Calculated properties

Compound & Symmetry & System & Functional & Remark & Result \\
\hline
Mg₂O₆SnTi & R3 & - & r2SCAN+D3(BJ) & - & mean electronic dielectric constant ε_∞ 4.035; n_avg (long-wavelength limit, mean over directions) 2.009; extraordinary minus ordinary refractive index -0.185 \\
Ag₂F₅OP & Imm2 & on the lattice of Ag2AsOF5 & r2SCAN+D3(BJ) & - & mean electronic dielectric constant ε_∞ 2.208; n_avg (long-wavelength limit, mean over directions) 1.486 \\
Ge₂HfO₈Pb & Cmm2 & - & PBEsol & doubtful & mean electronic dielectric constant ε_∞ 5.515; average lattice thermal conductivity at 300 K 8.852 W/(m·K); average lattice thermal conductivity of the isotopically pure crystal at 300 K 8.918 W/(m·K); n_avg (long-wavelength limit, mean over directions) 2.349 \\
Mg2CdZnSe4 & Pmm2 & - & r2SCAN+D3(BJ)-ATM & - & mean electronic dielectric constant ε_∞ 5.215; n_avg (long-wavelength limit, mean over directions) 2.284 \\
TeSeO6 & R-3 & +2.4% uniaxial strain along [0001], other dimensions held & AM05 & doubtful & mean electronic dielectric constant ε_∞ 6.309; n_avg (long-wavelength limit, mean over directions) 2.512 \\
O₄RhScZn & Imma & - & r2SCAN & doubtful & mean electronic dielectric constant ε_∞ 5.407; n_avg (long-wavelength limit, mean over directions) 2.325 \\
BaMgPH & P63mc & -3% biaxial strain in the (0001) plane, other dimensions held & EV93 & - & mean electronic dielectric constant ε_∞ 6.184; n_avg (long-wavelength limit, mean over directions) 2.487 \\
BaBrLuO₆ & P312 & at 9 GPa & PBEsol & doubtful & mean electronic dielectric constant ε_∞ 4.248; n_avg (long-wavelength limit, mean over directions) 2.061 \\
GaI₄Li₂Na & I4/mmm & - & r2SCAN & - & mean electronic dielectric constant ε_∞ 4.794; n_avg (long-wavelength limit, mean over directions) 2.189; extraordinary minus ordinary refractive index -0.196 \\
BrCs₃H₃K & Pmmm & - & r2SCAN & - & mean electronic dielectric constant ε_∞ 2.631; n_avg (long-wavelength limit, mean over directions) 1.622 \\
CaGa₂N₄Zn₂ & Cm & - & PBEsol & doubtful & mean electronic dielectric constant ε_∞ 6.982; n_avg (long-wavelength limit, mean over directions) 2.642 \\
CdCs₂La₂S₆Zn & Amm2 & - & r2SCAN+D4 & - & mean electronic dielectric constant ε_∞ 4.313; n_avg (long-wavelength limit, mean over directions) 2.077 \\